Simulation summary

Calculations on the reaction MoCl5 → MoCl4* + Cl* at a full inhibitor layer of acetylacetone (enol) (bound by Hacac → C5H7O2* + ½ H2; 3.4 per nm²) on bare (100) face of TiN (surface cell area 1.78 nm², p = 10 Pa) with transition-state theory on r2SCAN+rVV10 (remark: not checked against measurements; each molecule is taken to wait as the bound ion; the adsorbed precursor is ionized, so this holds only at about one per cell; with estimated vibrations) yield an Arrhenius activation energy of the reaction from the adsorbed state at 400 °C of 1.01 eV, a base-10 logarithm of the Arrhenius A factor for reaction from the adsorbed precursor state in s⁻¹ at 400 °C of 10.8, a log10 of the forward rate constant from the adsorbed state (s⁻¹) at 400 °C of 3.2 and a log10 of the forward turnover frequency in s⁻¹ at 400 °C, neglecting the reverse reaction of 3.2.

With PBEsol on r2SCAN geometries, we obtain for the model's only W atom bonded to six W and one O in the electrode in a stack of amorphous HfO2 between W(110) electrodes with 6.2 more O per nm² (remark: atoms' shifts narrowly missed their lab check; one small model of the interface; the stack has a lower, rebuilt form) an initial-state W 4f core-level shift relative to the average line inside the electrode of -0.30 eV.